Calculated properties

With r²SCAN, we obtain for Ti7Al in Fm-3m, No. 225 a lattice constant a of 8.165 Å.
With PBEsol, we obtain for neutral interstitial O in RaCoTeO6 in P312, No. 149 (simulation box of 27 atoms) a density of states within about 0.4 eV of the Fermi level of 0.441 states/eV per atom, a spin polarisation near the Fermi level of -84.78 %, a net spin moment of the cell of 5.001 μB and a largest spin moment on one atom of 1.009 μB.
Calculations on substitutional Be on the Zn site in stannite-type Cu2ZnSnS4 (substituted fraction x = 1/4) with r2SCAN+D3(BJ) yield a theoretical widest gap near the Fermi level of 0.376 eV and a theoretical gap between filled and empty levels of 0.376 eV.
Calculations on Rb2LiTiCl6 in P-3m1, No. 164 with PBEsol+DMFT yield a largest lasting moment of a d shell in the paramagnet of 0.994 μB and a largest instantaneous moment of a d shell of 1.390 μB.
With PET-MAD-S 1.6 (machine-learned potential), we obtain for the (001) surface of RbTlAu2I4 in I222 (4.3 Å film) a surface energy of 0.11 J/m2.
Calculations on the (100) face of Ga2AlAs3 in C2, No. 5 (18.0 Å slab) with PBEsol yield an electron affinity of 4.21 eV.
With r²SCAN, we obtain for substitutional Cd on the In site (site 1 of 3) in In3NAsSb in Imm2, No. 44 (substituted fraction x = 1/15) a substitution energy of -0.02 eV.
Calculations on substitutional Sc on the Hf site in HfRhPtAl in I-4m2, No. 119 (substituted fraction x = 1/8) with r2SCAN-L yield a density of states within about 0.4 eV of the Fermi level of 0.345 states/eV per atom.
Calculations on a neutral Se interstitial in Zn5S2SeTe2 in I-4m2 (30-atom cell) with HSE06 yield a largest shift of a host atom of 1.096 Å.
With r²SCAN, we obtain for substitutional Cl on the Se site (next to 1 Cd and 3 Mg) in ordered Mg0.4Cd0.6S0.2Se0.8 in Imm2, No. 44 (substituted fraction x = 1/12) a lattice constant a of 4.263 Å, a lattice constant b of 21.36 Å, a lattice constant c of 6.037 Å, a mean distance from the doped site to its 4 nearest neighbours of 2.769 Å and a change in volume per atom of 1.515 %.
With vdW-DF-cx, we obtain for CaYZn4 in Immm, No. 71 a density of states within about 0.4 eV of the Fermi level of 0.616 states/eV per atom.
With r²SCAN, we obtain for MnCo4Pd in P2/m, No. 10 a longitudinal speed of sound in a polycrystal of 5.570 km/s, a transverse speed of sound in a polycrystal of 2.935 km/s and an elastic Debye temperature of 424.7 K.
With vdW-DF3-opt1, we obtain for a film with its surfaces parallel to the (11-20) planes of SrRh2Zn (roughly 11 angstroms thick, using the ordered phase's crystallographic axes, outermost rhodium atoms replaced by iridium) a work function of 4.13 eV.
Calculations on a neutral vacant N site (next to 6 Zr) in HfZrCN in P3m1, No. 156 (32-site supercell, all Δμ = 0 relative to the elemental phases) with PET-MAD-S 1.6 (machine-learned potential) yield a formation energy of 3.33 eV.
With optPBE-vdW, we obtain for a (001) film of ScPdGa (about 8 Å thick, with In for the outermost Ga) a work function of 4.52 eV.
With TASK, we obtain for the (11-20) face of RbIrTe2 in R-3m, No. 166 (10.3 Å slab) an ionization potential of 2.95 eV.
Calculations on the (001) face of ordered Ge0.8Si0.2 in I41/amd, No. 141 (14.0 Å layer with hydrogen surface passivation) with r2SCAN+rVV10+SOC (remark: doubtful: it includes the strain energy of another functional's geometry) yield a surface energy relative to the bulk and H2 molecules of 0.740 J/m².
Calculations on the (111) face of L12 Cu3Zn (6.3 Å slab) with LDA (VWN) (remark: doubtful: it includes the strain energy of another functional's geometry) yield a surface energy of 1.63 J/m2.
Calculations on the (10-10) face of Rb2LiCrI6 in P-3m1, No. 164 (20.5 Å slab) with LDA yield an ionization potential of 5.41 eV.
Calculations on the (110) surface of BaZrF6 in Cmme (12.6 Å film) with HSE03 yield a theoretical band gap of 8.25 eV.
With r²SCAN, we obtain for the (11-20) face of ordered Cd0.75Hg0.25S0.5Te0.5 in P3m1, No. 156 (4.4 Å slab) an ionization potential of 5.87 eV.
Calculations on CaY2GaO in P4/mmm, No. 123 with HSE06 yield a density of states within about 0.4 eV of the Fermi level of 0.358 states/eV per atom, a shear modulus (Hill average) of 58.03 GPa, a Young's modulus (Hill average) of 139.8 GPa, an elastic constant C11 of 166.8 GPa, an elastic constant C12 of 44.96 GPa and an elastic constant C13 of 36.43 GPa.
Calculations on the (11-20) surface of MgCuAs in P3m1 (4.1 Å film) with PBEsol yield a surface energy of 0.81 J/m2.
Calculations on NpSb2 in Cmce, No. 64 with PBEsol yield a volume of 25.8 Å³/atom.